First-principles data

Q: What does DFT-LDA give for a N-on-O substitution (NO) (site 2 of 4) in HfSi$_{3}$O$_{8}$ (P2/m, no. 10) (N doping level: 12.5%)?
A: The net spin magnetisation per cell is 0.949 Bohr magnetons and the largest on-site spin moment is 0.459 Bohr magnetons.

Task: estimate the mBJ result for ordered Sc$_{0.5}$Al$_{0.5}$N (C2/m, no. 12) (+1% biaxial epitaxial strain on (001), i.e. {311} referred to the cubic parent cell).
Answer: calculated largest gap near E$_{F}$ 1.715 eV and calculated energy gap between occupied and unoccupied states 1.715 eV

Q: What does HSE06@PBE give for the (3 1 1) face of antifluorite Li$_{2}$Te (11.8 Å thick layer)?
A: The CBM depth below vacuum is 2.16 eV.

Q: What does rev-vdW-DF2 give for BN (P-6m2)?
A: The E$_{f}$ is -1.36 eV/atom.
When BN (phase not stated) is measured, the formation enthalpy is -252 kJ/mol, or -1.31 eV/atom (298 K).

Q: What does rSCAN give for Sn substituting for Al (4-fold site) in a sheet of CuAl2S4 (1 in 8) (remark: doubtful: it includes the strain energy of another functional's geometry)?
A: The substitution energy E$_{sub}$ is 2.74 eV.

Task: estimate the DFT (PBE) result for Mg$_{2}$SiGeN$_{4}$ (Pc, no. 7).
Answer: conduction-band effective mass 0.30 m_0

Q: What does HSE06@PBE give for the (010) surface of In3GaP4 (Cm) (4.1 Å film)?
A: The IP is 6.05 eV.

Q: What does PET-OMat-S (machine-learned potential) give for BaAsBr (Cc)?
A: The E$_{f}$ is -1.03 eV/atom.

Q: What does rev-vdW-DF2 give for a sheet of Ni2SbTe2 (P63/mmc) (1 layer)?
A: The density of states within about 0.2 eV of the Fermi energy is 0.486 states/eV per atom.

Q: What does DFT (PBEsol) give for the (010) surface of InGa4PSb4 (Cm) (6.4 Å film)?
A: The specific surface energy is 0.56 J/m².

Task: estimate the PET-OMat-S (machine-learned potential) result for AuW$_{3}$ (Fm$\bar{3}$m, no. 225).
Answer: E$_{f}$ 0.53 eV/atom

Task: estimate the r2SCAN+rVV10 result for a neutral Li-on-Ga antisite defect (LiGa) in GaMg$_{2}$Li (Fm$\bar{3}$m, no. 225) (vs. pure elements, 32 atoms/cell) (remark: doubtful: it includes the strain energy of another functional's geometry).
Answer: formation energy E$_{f}$ 0.74 eV

Q: What does r2SCAN meta-GGA give for Sb substituting for Sn (next to 4 Sn) in Sn2SiGe3 (P3m1) (1 in 12) (remark: doubtful)?
A: The substitution energy E$_{sub}$ is 0.23 eV.

Q: What does r2SCAN meta-GGA give for a Ti-on-Ta substitution (TiTa) (next to 4 Nb and 4 Ta) in ordered Ta$_{0.75}$Nb$_{0.25}$ (Fm$\bar{3}$m, no. 225) (1/24 substitution)?
A: The substitution energy E$_{sub}$ is 0.21 eV.

Task: estimate the r2SCAN meta-GGA result for a neutral Al vacancy (VAl) in AlNbHfC (P$\bar{3}$m1, no. 164) (32-atom supercell).
Answer: average outward relaxation of the first-neighbor shell around the defect -0.008 Å and greatest distance moved by any host atom 0.092 Å

Task: estimate the DFT (PBE) result for a Co-on-Ti substitution (CoTi) in Fe$_{5}$Ti$_{3}$ (Im$\bar{3}$m, no. 229) (Co doping level: 16.7%) (remark: doubtful).
Answer: density of states within about 0.4 eV of the Fermi energy 0.706 states/eV per atom, spin polarisation near the Fermi level -11.15 %, net spin magnetisation per cell 14.84 Bohr magnetons and largest on-site spin moment 2.368 Bohr magnetons